DFT results

r²SCAN predicts that CdS (space group P63mc) (wurtzite structure, in shear on (0001) along [2-1-10], other stresses relaxed) has a Cd-S bond length (most elongated bond of this type) under a shear strain of 17.5% of 2.565 angstrom, a Cd-S bond length (most elongated bond of this type) under a shear strain of 21% of 2.571 angstrom, a Cd-S bond length (most elongated bond of this type) under a shear strain of 24.5% of 2.578 angstrom, a Cd-S bond length (most elongated bond of this type) under a shear strain of 28% of 2.585 angstrom, a Cd-S bond length (most elongated bond of this type) under a shear strain of 29.8% of 2.588 angstrom and a Cd-S bond length (most elongated bond of this type) under a shear strain of 31.5% of 2.592 angstrom.